{"compound": "Li2PdO2", "space_group": "#71", "method": "r²SCAN", "magnetization M [μB per atom]": 0.00}
{"compound": "LaFe2Si2", "space_group": "#139", "method": "GGA-PBEsol", "magnetization M [μB per atom]": 0.00}
{"compound": "CaPtAl6", "space_group": "#123", "method": "r²SCAN", "magnetization M [μB per atom]": 0.00}
{"compound": "CuIn2AsTe2", "space_group": "#119", "method": "HSE06+D3", "magnetization M [μB per atom]": 0.00}
{"compound": "CuPt2S4", "space_group": "#10", "method": "HSE", "magnetization M [μB per atom]": 0.00}
{"compound": "Al31Ge16BS16", "space_group": "#3", "method": "r2SCANh", "magnetization M [μB per atom]": 0.00}
{"compound": "Rb3Nb(O2)4", "space_group": "#121", "method": "HSEsol", "magnetization M [μB per atom]": 0.00}
{"compound": "SrCrZr7O16", "space_group": "#1", "method": "r2SCAN0", "remark": "the magnetic order is undecided", "magnetization M [μB per atom]": 0.16}
{"compound": "FeVTe2", "space_group": "#164", "method": "r²SCAN", "magnetization M [μB per atom]": 0.00}
{"compound": "Nd8NiCr7O24", "space_group": "#2", "method": "r2SCAN+U", "remark": "4f moments left out", "magnetization M [μB per atom]": 0.10}
{"compound": "Zr3O3N2", "space_group": "#63", "method": "r2SCAN+rVV10", "magnetization M [μB per atom]": 0.00}
{"compound": "CaPd3As2", "space_group": "C2/m", "method": "r²SCAN", "magnetization M [μB per atom]": 0.00}
{"compound": "CuAl7Ti8N16", "space_group": "#2", "method": "GGA-PBEsol", "magnetization M [μB per atom]": 0.00}
{"compound": "Zr4O5N2", "space_group": "#108", "method": "r²SCAN", "magnetization M [μB per atom]": 0.00}
{"compound": "Cd31Be8TaTe40", "space_group": "#1", "method": "r2SCAN+rVV10", "remark": "the magnetic order is undecided", "magnetization M [μB per atom]": 0.04}
{"compound": "AgIn31Te16Se32", "space_group": "#8", "method": "r2SCAN+rVV10", "magnetization M [μB per atom]": 0.00}